wurtzite aluminum nitride (P63mc), oxygen-scandium pair (O_N–Sc_Al), charge 0, spin 1/2, about C1 symmetry, nucleus: Sc with 3 N at 2.02 to 2.13 Å and 1 O at 2.14 Å, part of the defect and with the most spin
functional: PBEsol on HSE06 geometries
remark: not checked against measurements
eQV_zz/h at the ⁴⁵Sc nucleus: 18.2 MHz